Calculated properties

Calculations on the Ru/o-HfO₂/Ru stack in short circuit ((111)-oriented Pca2_1 film, (0001)-oriented metal) (6 cation planes thick, hcp Ru strained to fit the film, abrupt single-domain model, polarization counted from cubic fluorite, with 1/2 O added for each outermost cation at its top interface, polarized away from the top interface) with r2SCAN+rVV10 (remark: not checked against measurements) yield an out-of-plane polarization in the film's middle as a share of the bulk's of 89 %.